Calculated properties

Compound; Symmetry; Theory; Formation energy [eV/atom]
PrNiHg; P-62m; r2SCAN; -0.37